First-principles data

Al7BN8 (space group Cm), carbon interstitial, ordered phase of the alloy by DFT (r2SCAN) → d_NN(C–N) at q = +4 1.36 Å, d_NN(C–N) at q = +2 1.19 Å, d_NN(C–N) at q = 0 1.36 Å, d_NN(C–N) at q = -1 1.46 Å, d_NN(C–B) at q = -2 1.45 Å
ordered Ga0.125Al0.875N (space group Cm), carbon substitutional on nitrogen, ordered alloy structure, 2a position with a local environment of 3 Al and 1 Ga, site–neighbour distances averaging 1.91 Å by DD-RSH-CAM (remark: this charge state isn't settled) → d_NN(C–N) at q = +5 1.17 Å, Δr(C) from the lattice site, q = +5 1.97 Å, d_NN(C–N) at q = +4 1.17 Å, Δr(C) from the lattice site, q = +4 2.19 Å, d_NN(C–Al) at q = +1 1.97 Å, Δr(C) from the lattice site, q = +1 0.08 Å
ordered Sc0.125Al0.875N (space group Cm), carbon interstitial, ordered phase of the alloy by DD-RSH-CAM → d_NN(C–N) at q = +4 1.36 Å, d_NN(C–N) at q = +3 1.44 Å, d_NN(C–N) at q = +2 1.52 Å, d_NN(C–N) at q = +1 1.24 Å, d_NN(C–N) at q = 0 1.33 Å, d_NN(C–N) at q = -1 1.40 Å